First-principles data

compound, method, interface energy per unit area [J/m^2]
Ti2Pd on ZnO(000-1), r2SCAN meta-GGA, -3.47
MgGa2/Si(110) Schottky junction, r2SCAN meta-GGA, 0.87
"TaSi2/Si(100) Schottky junction, with W segregated at the interface", r2SCAN meta-GGA, 1.44
HfNi2Ga/CdTe(001) Schottky junction, r2SCAN meta-GGA, 0.73
Zr2Rh on diamond(001), r2SCAN meta-GGA, 3.11
"ReSi/Si(111) Schottky junction, with Zn segregated at the interface", r2SCAN meta-GGA, 0.91
Tl/CdS(000-1) Schottky junction, r2SCAN meta-GGA, 0.16
Sn/6H-SiC(0001) Schottky junction, r2SCAN meta-GGA, 1.61
Ti2Ga/BeTe(110) Schottky junction, r2SCAN meta-GGA, 0.64
V3Sn on Si(111), r2SCAN meta-GGA, 0.07
BaSi/AlN(000-1) Schottky junction, r2SCAN meta-GGA, 1.67
YIr/6H-SiC(0001) Schottky junction, r2SCAN meta-GGA, 1.26
RuZn3 on 6H-SiC(000-1), r2SCAN meta-GGA, 1.30
CoSi2 on H-terminated diamond(110), r2SCAN meta-GGA, 1.36
NiSb/GaSb(110) Schottky junction, r2SCAN meta-GGA, 0.67
ZrC/InGaP2(001) Schottky junction, r2SCAN meta-GGA, 0.08